Computed values

| formula | symmetry | theory | ε(0) |
|---|---|---|---|
| Na2BeZnP2 | Ibam | r²SCAN | 13.7 |